Computed values

At the LAK on r2SCAN geometries level, an O atom (bonded to 2 In, 1 Ga and 1 Zn; 3.01 Å from the defect) at an O vacancy holding two H (charge 0; as two H on metals; the missing O was bonded to 2 In, 1 Ga and 1 Zn; nearest metals Ga at 2.1 Å, In at 2.2 Å, Zn at 2.3 Å, In at 2.5 Å and Zn at 3.2 Å) in amorphous InGaZnO4 (a-InGaZnO4) (remark: such values missed their lab check; a learned potential made the glass; the sign means little, as η is near 1) shows a quadrupole coupling C_Q of ¹⁷O of -1.75 MHz.